DFT results

Zr3Nb2N5 [C2/m], (100) surface, 13.8 Å film by r²SCAN+D3(BJ)-ATM+SOC (remark: doubtful: it includes the strain energy of another functional's geometry) => E_surf 2.80 J/m²
Zr4ZnIn [C2/m, #12], (1 1 0) face, thickness t = 7.2 Å by PBEsol => E_surf 1.65 J/m²
TaNb2O6 [P4_2/mnm, #136], (0 0 1) face, thickness t = 8.7 Å by optB88-vdW (remark: doubtful: it includes the strain energy of another functional's geometry) => E_surf 1.39 J/m²
Y3Pt2AgIn3 [P-62m, #189], (10-10) face, thickness t = 20.0 Å by r²SCAN+rVV10+SOC => E_surf 1.65 J/m²
PdAl4Si [R-3m, #166], (11-20) face, thickness t = 8.5 Å by r²SCAN => E_surf 1.09 J/m²
Pd3Al [I4/mcm, #140], (1 0 1) face, thickness t = 8.9 Å by HISS (remark: doubtful: it includes the strain energy of another functional's geometry) => E_surf 1.43 J/m²
Zr2PdAl2 [P4/mbm], (100) surface, 12.9 Å film by PBEsol => E_surf 2.01 J/m²
Sc2ZnN [Cmcm, #63], (0 0 1) face, thickness t = 4.4 Å by r²SCAN+D3(BJ) => E_surf 1.67 J/m²
Pt4Cu3 [I4/mmm], (100) surface, 5.4 Å film by r²SCAN => E_surf 1.81 J/m²
BaMg2Au [Cmcm, #63], (0 0 1) face, thickness t = 12.6 Å by PBEsol+D3 (remark: doubtful: it includes the strain energy of another functional's geometry) => E_surf 0.97 J/m²
RhPd [P3m1], (11-20) surface, 8.1 Å film by rev-vdW-DF2 (remark: doubtful: it includes the strain energy of another functional's geometry) => E_surf 2.31 J/m²
Ni5In [Cmmm, #65], (1 0 0) face, thickness t = 3.6 Å by AM05 (remark: doubtful: it includes the strain energy of another functional's geometry) => E_surf 2.21 J/m²
Ta5Cr [Cmmm, #65], (1 0 0) face, thickness t = 9.2 Å by r²SCAN => E_surf 2.53 J/m²
α-PbO2-type tin dioxide [Pbcn, #60], (1 1 0) face, thickness t = 7.3 Å by r²SCAN+D3(BJ)-ATM => E_surf 1.57 J/m²
BaSrZnP2 [Cmc21], (110) surface, 8.2 Å film by BLYP (remark: doubtful: it includes the strain energy of another functional's geometry) => E_surf 0.66 J/m²
TaH2 [Fm-3m], (111) surface, 15.6 Å film by HSE06 (remark: doubtful: it includes the strain energy of another functional's geometry) => E_surf 1.06 J/m²
CuAuSn [F-43m, #216], (1 1 0) face, thickness t = 10.7 Å by PBEsol => E_surf 0.92 J/m²
YRh2B2C [I4/mmm, #139], (1 0 0) face, thickness t = 5.6 Å by HSEsol (remark: doubtful: it includes the strain energy of another functional's geometry) => E_surf 2.30 J/m²
MgBi2O4 [C2/m, #12], (0 1 0) face, thickness t = 8.4 Å by PBEsol+D3(BJ) (remark: doubtful: it includes the strain energy of another functional's geometry) => E_surf 1.45 J/m²
TiRuRhAl [F-43m, #216], (1 1 0) face, thickness t = 4.3 Å by WC (remark: doubtful: it includes the strain energy of another functional's geometry) => E_surf 2.45 J/m²
MnFe2Ga [Fm-3m, #225], (1 1 0) face, thickness t = 4.0 Å by PBEsol+SOC (remark: not the ground state) => E_surf 2.46 J/m²
Sr3PtGa3Ge2 [P-62m, #189], (10-10) face, thickness t = 6.2 Å by PBEsol => E_surf 0.91 J/m²
ZnMoN2 [P6_3/mmc, #194], (11-20) face, thickness t = 7.2 Å by PBEsol => E_surf 2.73 J/m²
TiAl2 [I4_1/amd, #141], (0 0 1) face, thickness t = 12.1 Å by PET-MAD-S 1.6 (machine-learned potential) => E_surf 1.68 J/m²